Calculated properties

methylated a-SiO2 representing SiOCH, with surface densities of 2.8 nm⁻² for Si-CH3 and 1.4 nm⁻² for OH, reaction O-H* + Ru(acac)2(CO)2 → O-Ru(acac)(CO)2* + Hacac (Ru(acac)2(CO)2 = bis(acetylacetonato)dicarbonylruthenium), 1.45 nm² supercell, gas pressure 10 Pa by transition-state theory on optB88-vdW//r²SCAN+rVV10 (remark: r2SCAN+rVV10 missed its lab check on sticking probabilities; one patch of a glass that a learned potential made; the slab may have a lower form) => log10 of the rate constant of the reaction from the adsorbed state in s⁻¹ (250 °C) 1.1